DFT results

formula & case & method & remark & ΔBE(O 1s) relative to the O mean in the defect-free film [eV] \\
\hline
a-InGaZnO₄ & O atom (of a hydroxyl; neighbours In at 2.12 Å (which has 6 O), In at 2.12 Å (6 O); H at 0.963 Å; 0.96 Å from the defect) at an O vacancy holding two H (charge +2; as one H on metal and a hydroxyl; the missing O was bonded to 2 Ga and 1 Zn; nearest metals Ga at 1.8 Å, Ga at 1.9 Å, Zn at 2.5 Å, Zn at 3.9 Å and Ga at 3.9 Å) & r2SCAN ΔSCF & a learned potential made the glass; without the cell's charged background, about 0.2 eV higher per unit of positive charge & 0.73 \\